DFT results

compound, symmetry, system, theory, computed VBM–CBM gap [eV]
(010)-oriented ordered GeSe0.5Te0.5 surface, No. 8, 6.1 Å thin film, HSE, 1.19